{"compound": "a-HfO2-coated a-In3GaZn2O8", "system": "O atom (bonded to 3 Hf at 2.04 to 2.12 Å; 1.3 Å from the defect's centre; 5.4 Å into the amorphous HfO2 from the interface) at an O vacancy (charge +2; 5.5 Å into the amorphous HfO2 from the interface) in a stack", "method": "HSE06 ΔSCF", "remark": "atoms' shifts narrowly missed their lab check; one small model of the interface; includes a wider rearrangement of the stack; atoms move off their sites", "E_B(O 1s, with defect) − E_B(O 1s, same atom without defect) [eV]": 1.11}
{"compound": "In-Ga-O in the amorphous phase (In:Ga at. ratio 1:1)", "system": "O atom (neighbours In at 2.04 Å (which has 5 O), In at 2.07 Å (5 O), In at 2.10 Å (5 O); 2.58 Å from the defect) at an O vacancy (charge +2; the missing O was bonded to 3 In and 1 Ga; nearest metals In at 2.4 Å, In at 2.5 Å, Ga at 2.7 Å, In at 2.7 Å and Ga at 3.2 Å)", "method": "r2SCAN ΔSCF", "remark": "not checked against measurements; a learned potential made the glass; the structure isn't a minimum in HSE06; without the cell's charged background, about 0.2 eV higher per unit of positive charge", "O 1s chemical shift in binding energy, referenced to the average of all O sites in the defect-free film [eV]": -0.17}
{"compound": "amorphous indium gallium zinc oxide with an atomic ratio of In:Ga:Zn = 10:1:1", "system": "O atom (neighbours In at 2.05 Å (which has 4 O), Zn at 2.08 Å (5 O), In at 2.20 Å (6 O), In at 2.26 Å (6 O); 1.77 Å from the defect) at an O vacancy (charge +2; the missing O was bonded to 4 In; nearest metals In at 2.0 Å, In at 2.2 Å, In at 2.3 Å, In at 2.3 Å and Ga at 3.4 Å)", "method": "HSE06 ΔSCF on r2SCAN geometries", "remark": "not checked against measurements; a learned potential made the glass; without the cell's charged background, about 0.2 eV higher per unit of positive charge", "O 1s chemical shift in binding energy, referenced to the average of all O sites in the defect-free film [eV]": 0.22}
{"compound": "Si4O5N2 on (001) silicon", "system": "O atom (bonded to 2 Si at 1.61 to 1.64 Å with an angle of 152°; 3.4 Å from the defect's centre; 0.6 Å into the amorphous Si4O5N2 from the interface) at an O vacancy with added H (charge +1; 0.1 Å into the Si from the interface) in a stack", "method": "r2SCAN ΔSCF on HSE06 geometries", "remark": "atoms' shifts narrowly missed their lab check; one small model of the interface", "E_B(O 1s, with defect) − E_B(O 1s, same atom without defect) [eV]": 0.66}
{"compound": "amorphous indium gallium zinc oxide with an atomic ratio of In:Ga:Zn = 3:1:1", "system": "O atom (neighbours In at 2.12 Å (which has 4 O), In at 2.13 Å (4 O), In at 2.28 Å (6 O), In at 2.40 Å (6 O); 2.31 Å from the defect) at an O vacancy (charge +2; the missing O was bonded to 2 In and 2 Zn; nearest metals Zn at 2.1 Å, In at 2.2 Å, In at 2.4 Å, Zn at 3.1 Å and In at 3.8 Å)", "method": "r2SCAN ΔSCF", "remark": "not checked against measurements; a learned potential made the glass; without the cell's charged background, about 0.2 eV higher per unit of positive charge", "O 1s chemical shift in binding energy, referenced to the average of all O sites in the defect-free film [eV]": 0.82}
{"compound": "monoclinic HfO2", "system": "La-on-Hf substitution adjacent to a F-on-O substitution, charge -2, on the O site with 3 Hf at 2.04 to 2.14 Å, atom: O with 2 Hf at 1.98 to 2.07 Å and 1 La at 2.23 Å, 2.2 Å from the defect", "method": "r2SCAN ΔSCF", "remark": "such values missed their lab check", "O 1s BE shift referenced to the same crystallographic site in the pristine host [eV]": -0.79, "O 1s core-level binding energy shift relative to the average over O sites in the perfect crystal [eV]": -1.04, "O 1s initial-state CLS vs. the equivalent site in defect-free bulk [eV]": -0.73, "final-state term of the O 1s CLS (referenced to the equivalent site in the defect-free bulk) [eV]": -0.06}
{"compound": "MgO", "space_group": "Fm-3m", "system": "Al on Mg's site next to Li on Mg's site, charge 0, atom: O with 1 Al at 1.93 Å, 4 Mg at 2.06 to 2.22 Å and 1 Li at 2.18 Å, 1.9 Å from the defect", "method": "PBEsol ΔSCF on r2SCAN geometries", "remark": "such values missed their lab check", "O 1s BE shift vs. pristine crystal [eV]": 0.07}
{"compound": "amorphous indium gallium zinc oxide with an atomic ratio of In:Ga:Zn = 1:4:1", "system": "O atom (neighbours Ga at 1.91 Å (which has 6 O), Zn at 1.99 Å (5 O), In at 2.10 Å (6 O)), defect-free, melt-quenched sample 4", "method": "LAK ΔSCF on r2SCAN geometries", "remark": "not checked against measurements; a learned potential made the glass", "O 1s chemical shift in binding energy, referenced to the average of all O sites in the defect-free film [eV]": -1.02}
{"compound": "Ga-Zn-O in the amorphous phase (Ga:Zn at. ratio 2:1)", "system": "O atom (neighbours Zn at 1.95 Å (which has 4 O), Ga at 2.02 Å (4 O), Zn at 2.05 Å (4 O), Zn at 2.12 Å (4 O); 3.97 Å from the defect) at an O vacancy (charge +2; the missing O was bonded to 3 Ga; nearest metals Ga at 2.5 Å, Ga at 3.3 Å, Zn at 3.3 Å, Zn at 3.4 Å and Ga at 3.5 Å)", "method": "LAK ΔSCF on r2SCAN geometries", "remark": "not checked against measurements; a learned potential made the glass; includes a lasting rearrangement of the glass; without the cell's charged background, about 0.2 eV higher per unit of positive charge", "O 1s chemical shift in binding energy, referenced to the average of all O sites in the defect-free film [eV]": 0.15}
{"compound": "bare α-Al2O3(1-102)", "system": "O atom (in C2H3O2; bonded to C, and to Al of the surface; accepting an H bond from O; one of 2 alike) of reacted acetic acid (split into C2H3O2 (on Al) and H (on O)), coverage 0.82 per nm²", "method": "PBEsol ΔSCF on r2SCAN+rVV10 geometries", "remark": "not checked against measurements; other products may be lower", "O 1s binding energy shift relative to O bonded to C in gas-phase AcOH [eV]": -0.46}
{"compound": "SiO2-covered Si(001) strained by 1.5% in biaxial compression", "system": "O atom (bonded to 2 Si at 1.63 to 1.72 Å with an angle of 135°; 2.9 Å from the defect's centre; 0.5 Å into the Si from the interface) at a Si vacancy (charge -2; 2.1 Å into the Si from the interface) in a stack", "method": "PBEsol ΔSCF on HSE06 geometries", "remark": "atoms' shifts narrowly missed their lab check; one small model of the interface; includes this model's interface dipole", "oxygen 1s binding energy minus its average over the interior of the amorphous SiO2 lacking the defect [eV]": -2.70, "O 1s initial-state shift with respect to the average binding energy in the interior of the amorphous SiO2 without the defect [eV]": -1.01, "O 1s final-state shift, referenced to the mean peak position in the interior of the pristine amorphous SiO2 [eV]": -1.69}
{"compound": "In-Ga-O in the amorphous phase (In:Ga at. ratio 1:2)", "system": "O atom (neighbours Ga at 1.83 Å (which has 4 O), In at 2.08 Å (5 O), In at 2.20 Å (6 O)), defect-free, melt-quenched sample 3", "method": "LAK ΔSCF on r2SCAN geometries", "remark": "not checked against measurements; a learned potential made the glass", "O 1s chemical shift in binding energy, referenced to the average of all O sites in the defect-free film [eV]": -0.53}
{"compound": "monoclinic ZrO2", "space_group": "P21/c, #14", "system": "missing O atom adjacent to a Si-on-Zr substitution, charge 0, on the O site with 3 Zr at 2.05 to 2.16 Å, atom: O with 1 Si at 1.69 Å and 2 Zr at 2.14 to 2.22 Å, 1.7 Å from the defect", "method": "PBEsol ΔSCF on r2SCAN geometries", "remark": "such values missed their lab check", "O 1s BE shift referenced to the same crystallographic site in the pristine host [eV]": 0.51, "O 1s core-level binding energy shift relative to the average over O sites in the perfect crystal [eV]": 0.29}
{"compound": "zircon-type ZrSiO4", "system": "missing O atom adjacent to an Y-on-Zr substitution, charge +1, atom: O with 2 Si at 1.65 to 1.75 Å and 1 Zr at 2.33 Å, 4.2 Å from the defect", "method": "HSE06 ΔSCF on r2SCAN geometries", "remark": "such values missed their lab check", "O 1s BE shift vs. pristine crystal [eV]": 1.62}
{"compound": "a-HfO2-coated a-SiO2", "system": "O atom (bonded to 3 Hf at 2.00 to 2.29 Å; 2.4 Å from the defect's centre; 1.7 Å into the amorphous HfO2 from the interface) at interstitial H (charge -1; 0.4 Å into the amorphous SiO2 from the interface) in a stack", "method": "r2SCAN ΔSCF on HSE06 geometries", "remark": "atoms' shifts narrowly missed their lab check; one small model of the interface; includes a wider rearrangement of the stack; not converged with the cell's size", "E_B(O 1s, with defect) − E_B(O 1s, same atom without defect) [eV]": -1.56}
{"compound": "amorphous In-Ga-Zn oxide (In:Ga:Zn = 2:3:1)", "system": "O atom (of a hydroxyl; neighbours Ga at 2.05 Å (which has 6 O), Ga at 2.12 Å (5 O), In at 2.25 Å (5 O); H at 0.972 Å; 0.97 Å from the defect) at an O vacancy holding two H (charge +2; as one H on metal and a hydroxyl; the missing O was bonded to 2 In and 2 Ga; nearest metals Ga at 1.9 Å, Ga at 2.4 Å, In at 2.5 Å, In at 3.0 Å and In at 3.4 Å)", "method": "r2SCAN ΔSCF", "remark": "a learned potential made the glass; without the cell's charged background, about 0.2 eV higher per unit of positive charge", "O 1s chemical shift in binding energy, referenced to the average of all O sites in the defect-free film [eV]": 1.47}
{"compound": "hydroxylated hexagonal La2O3(0001), with 10.0 OH per nm²", "system": "O atom (in CHO2; bonded to C, and to La of the surface; accepting 3 H bonds from O) of reacted HCOOH (split into CHO2 (on La) and H (on O)), coverage 0.83 per nm²", "method": "HSE06 ΔSCF on r2SCAN+rVV10 geometries", "remark": "not checked against measurements; one of several forms of this termination; the surface is metastable, as it has a lower form; other products may be lower; a little less sure, as it converged slowly", "O 1s binding energy shift relative to O bonded to C in gas-phase HCOOH [eV]": -3.79}
{"compound": "In-Zn-O in the amorphous phase (In:Zn at. ratio 1:1)", "system": "O atom (neighbours Zn at 1.93 Å (which has 4 O), Zn at 2.04 Å (4 O), In at 2.21 Å (5 O), In at 2.47 Å (6 O); 2.46 Å from the defect) at an O vacancy (charge 0; the missing O was bonded to 2 In and 2 Zn; nearest metals Zn at 1.7 Å, In at 1.8 Å, In at 2.1 Å, Zn at 2.3 Å and Zn at 3.0 Å)", "method": "LAK ΔSCF on r2SCAN geometries", "remark": "not checked against measurements; a learned potential made the glass", "O 1s chemical shift in binding energy, referenced to the average of all O sites in the defect-free film [eV]": 0.14}
{"compound": "Ga-Zn-O in the amorphous phase (Ga:Zn at. ratio 1:5)", "system": "O atom (of a hydroxyl; neighbours Zn at 2.05 Å (which has 4 O), Zn at 2.13 Å (4 O), Zn at 2.47 Å (5 O); H at 0.965 Å; 0.97 Å from the defect) at interstitial H (charge -1; as a hydroxyl; nearest metals Zn at 2.4 Å, Zn at 2.6 Å, Zn at 2.7 Å, Zn at 2.7 Å and Zn at 2.7 Å)", "method": "LAK ΔSCF on r2SCAN geometries", "remark": "a learned potential made the glass; metals trap two of the electrons, and in HSE06 such forms are almost never as stable as charge +1; includes a lasting rearrangement of the glass; without the cell's charged background, about 0.2 eV higher per unit of positive charge", "O 1s chemical shift in binding energy, referenced to the average of all O sites in the defect-free film [eV]": 0.91}
{"compound": "a-HfO2-coated a-Al2O3", "system": "O atom (bonded to 3 Al at 1.75 to 1.95 Å; 2.4 Å from the defect's centre; 4.5 Å into the amorphous Al2O3 from the other interface) at interstitial H (charge -1; 4.7 Å into the amorphous Al2O3 from the interface) in a stack", "method": "PBEsol ΔSCF on HSE06 geometries", "remark": "atoms' shifts narrowly missed their lab check; one small model of the interface", "oxygen 1s binding energy minus its average over the interior of the amorphous Al2O3 lacking the defect [eV]": -0.68, "O 1s initial-state shift with respect to the average binding energy in the interior of the amorphous Al2O3 without the defect [eV]": -0.72, "O 1s final-state shift, referenced to the mean peak position in the interior of the pristine amorphous Al2O3 [eV]": 0.04}
{"compound": "Ga-Zn-O in the amorphous phase (Ga:Zn at. ratio 1:1)", "system": "O atom (neighbours Ga at 1.82 Å (which has 4 O), Zn at 1.91 Å (4 O), Zn at 2.04 Å (4 O)), defect-free, melt-quenched sample 7", "method": "r2SCAN ΔSCF", "remark": "not checked against measurements; a learned potential made the glass", "O 1s chemical shift in binding energy, referenced to the average of all O sites in the defect-free film [eV]": -0.47}
{"compound": "SiO2/GaN stack with interfaces on the polar GaN faces", "system": "O atom (bonded to 3 Ga at 1.91 to 1.95 Å; 0.3 Å from the defect's centre; 1.4 Å into the GaN from the interface at the Ga face (0001) of GaN) at an N vacancy (charge -1; 1.3 Å into the GaN from the interface at the Ga face (0001) of GaN) in a stack", "method": "HSE06 ΔSCF", "remark": "atoms' shifts narrowly missed their lab check; one small model of the interface; atoms move off their sites", "E_B(O 1s, with defect) − E_B(O 1s, same atom without defect) [eV]": 0.39}
{"compound": "HfZrO4", "space_group": "Pc", "system": "Al on Hf's site next to Ti on Hf's site, polar orthorhombic phase, Hf and Zr in alternate (001) planes, charge -1, atom: O with 1 Al at 2.01 Å, 2 Zr at 2.14 to 2.30 Å and 1 Ti at 2.26 Å, 2.0 Å from the defect", "method": "r2SCAN ΔSCF", "remark": "such values missed their lab check", "O 1s BE shift referenced to the same crystallographic site in the pristine host [eV]": -0.58, "O 1s core-level binding energy shift relative to the average over O sites in the perfect crystal [eV]": -0.37, "O 1s initial-state CLS vs. the equivalent site in defect-free bulk [eV]": -0.43, "final-state term of the O 1s CLS (referenced to the equivalent site in the defect-free bulk) [eV]": -0.15}
{"compound": "a-InGaZnO4 (cooling rate 270 K/ps)", "system": "hydroxyl's O at interstitial H (charge -1; with two electrons trapped on metals)", "method": "r2SCAN ΔSCF", "remark": "a learned potential made the glass; without the cell's charged background, about 0.2 eV higher per unit of positive charge; some sites may ionize in a larger cell; some sites aren't minima in HSE06; most sites include a lasting rearrangement of the glass; most sites are probably less stable than at charge +1", "average O 1s binding energy shift of 34 sites with respect to the O average in the defect-free film [eV]": 1.17, "O 1s BE shift vs. the defect-free film's O mean (lowest of 34 sites) [eV]": 0.00, "O 1s chemical shift with respect to the average O 1s binding energy in the defect-free film, highest of 34 sites [eV]": 2.09, "site-averaged oxygen 1s core-electron binding energy shift (ΔCEBE) for the 6 sites bonded to 2 indium and 1 zinc atoms, relative to the oxygen mean in the defect-free film [eV]": 0.94}